Computed values

At the RPBE ΔSCF on r2SCAN+rVV10 geometries level, a surface Ni atom (bonded to 9 Ni, and to Mo of the adsorbate; 0.2 Å below the adsorbate-free surface's top heavy atom) beside the adsorbed product of the step MoCl5 → MoCl4* + Cl* on Ni(111) (clean surface) (adsorption density 1.20 nm⁻²) (remark: its lab check passed, but had no case like this; the product may have lower forms; about the mean of a spin-split line) shows a core-level Ni 2p3/2 binding-energy shift (relative to the substrate's own line) of 0.36 eV. At the PBEsol ΔSCF on r2SCAN+rVV10 geometries level, a surface Ni atom (bonded to 4 Si, and to Cl of the adsorbate; 0.1 Å above the adsorbate-free surface's top heavy atom; one of 2 alike) beside intact adsorbed PCl3 on bare NiSi (010) substrate (Pnma axes, b < a, c) (adsorption density 0.89 nm⁻²) (remark: its lab check passed, but had no case like this; the thin slab distorts; the surface is metastable, as it has a lower form; at best metastable, as a reacted form is lower) shows a core-level Ni 2p3/2 binding-energy shift (relative to the substrate's own line) of -0.75 eV.